Hf2PdH2 (No. 139), V_{H}[0] center, simulation box of 25 atoms by r²SCAN+D3(BJ)+SOC → density of states N(E) averaged over approximately EF ± 0.4 eV 0.595 states/eV per atom